{"compound": "zinc-blende SiGe", "space_group": "F-43m", "system": "Ta on Si's site, an ordered alloy, charge -1, spin 1, about Td symmetry, nucleus: Ta with 4 Ge at 2.52 Å, part of the defect and with the most spin", "method": "hybrid DFT (HSE06)", "remark": "transition-metal guests' couplings missed their lab check; much of the isotropic part may be the PAW potential's error; the PAW potential made test molecules' isotropic parts too large; the orbital term is left out, and may be large; the isotropic part lacks core polarization; in a test radical the isotropic part was over 25% off the all-electron value", "isotropic ¹⁸¹Ta hyperfine coupling a [MHz]": -105}